amorphous SiO2 with 4.1 Si-CH3 per nm², O atom (in a molecule with no bond to the surface; bonded to C and Si; one of 3 alike) of intact adsorbed (3-aminopropyl)triethoxysilane, coverage 0.69 per nm² / HSE06 ΔSCF on r²SCAN+rVV10 geometries (remark: its lab check passed, but had no case like this; one small patch, and a learned potential made the glass) / oxygen 1s ionisation energy referred to the adsorbate-free surface's vacuum level after calibration against a single measured line: 536.92 eV / ΔBE(O 1s) vs. the substrate peak: -0.36 eV